Calculated properties

We ran DFT (r2SCAN) on Al₄Ga₂AsSb₅ [#156] and found that its v_t (polycrystal) is 2.754 km s⁻¹ and its θ_D^el is 299.1 K.

We ran DFT (r2SCAN) on SrNbNO2 [P4/mmm] and found that its v_t (polycrystal) is 4.680 km s⁻¹ and its θ_D^el is 653.3 K.

We ran DFT-PBEsol on titanium cobalt vanadium silicide (Ti₂CoVSi₂) [#160] and found that its v_t (polycrystal) is 3.809 km s⁻¹ and its θ_D^el is 525.4 K.

We ran DFT (r2SCAN) on cadmium mercury sulfide (Cd₃Hg₂S₅) [#44] and found that its v_t (polycrystal) is 1.663 km s⁻¹ and its θ_D^el is 189.2 K.